First-principles data

(1 1 0)-oriented Hg₄Te₃Se surface [P-4m2] by r²SCAN+rVV10 → surface energy 0.2 J/m²
(0 0 1)-oriented Bi₂Ag₂Sr surface [P4/nmm] by GGA-PBEsol → surface energy 0.6 J/m²
(1 3 1)-oriented Pd₃Te₂ surface [Cmcm] by r²SCAN → surface energy 0.6 J/m²
InS [P6₃/mmc], gap: HSE06 by Meep, on r²SCAN+rVV10 with the gap of HSE06 → mask's difference in best focus between two pitches 7.3 nm, contrast of the mask's dense lines 95.4 %
Pd₃CaSi₂ [C2/m] by r²SCAN with the coupling to phonons → Sommerfeld coefficient γ in r2SCAN 7.27 mJ/(mol K²)
TiNi6Ga [P4/mmm], (001) surface, no spin by GGA-PBEsol → surface energy 2.3 J/m²
CoRu3 [Pm-3m] by r²SCAN+DMFT at 600 K with a fixed double counting (remark: with mostly assumed scattering) → paramagnet's power factor at 600 K by DMFT 0.1 μW/(cm K²), paramagnet's electronic thermal conductivity at 600 K by DMFT 138.0 W/(m K)
NiMg₃O₄ [Pm-3m] by HSE → net moment 0.0 μB per atom